Compound, System, Functional, Remark, Quadrupole coupling C_Q of ¹⁷O [MHz], Field-gradient asymmetry η
low-density amorphous InGaZnO₄ (5.53 g/cm³), "O atom (bonded to 1 In, 1 Ga and 1 Zn at 1.84 to 2.06 Å), quenched structure 1, no defects", r²SCAN, "such values missed their lab check; a learned potential made the glass; the sign means little, as η is near 1", -5.04, 0.92